Calculated properties

H-adsorbed Cu(100) (θ = 23.7 H/nm², initially adsorbate-free surface), 1.01 nm² surface cell by r²SCAN+rVV10 (remark: a rebuilt layer, which a real surface needn't reach) => mean atoms-in-molecules (AIM) charge by Bader partitioning for added H with Cu coordination number 3 -0.31 e, mean bonded H-Cu interatomic distance, added H attached to 3 Cu 1.714 Å